Simulation summary

cubic MgO (magnesia) (Fm-3m), (B_Mg–Ti_Mg) defect complex, charge -1, spin 1, about Cs symmetry, nucleus: Mg with 6 O at 1.96 to 2.14 Å, 6.64 Å from the atom with the most spin / PBEsol on HSE06 geometries / magnesium-25 quadrupole coupling constant eQV_zz/h -8.65 MHz / site spin magnetisation (Voronoi-cell integration) 0.005 electrons
baddeleyite (zirconium dioxide), (Mg_Zr–Ta_Zr) defect complex, charge -2, spin 1/2, about C1 symmetry, nucleus: Mg with 6 O at 2.04 to 2.28 Å, part of the defect, 3.17 Å from the atom with the most spin / DD-PBE0 on HSE06 geometries / magnesium-25 quadrupole coupling constant eQV_zz/h 3.58 MHz / site spin magnetisation (Voronoi-cell integration) 0.001 electrons
monoclinic hafnia, (Mg_Hf–Y_Hf) defect complex, charge 0, spin 1/2, about C1 symmetry, nucleus: Mg with 6 O at 1.98 to 2.30 Å, part of the defect, 2.3 Å from the atom with the most spin / r2SCAN on HSE06 geometries (remark: the sign means little, as η is near 1) / magnesium-25 quadrupole coupling constant eQV_zz/h -4.67 MHz